{"formula": "LaRhNiGa2", "sg": "I-4m2", "xc": "PBEsol", "bulk modulus [GPa]": 110}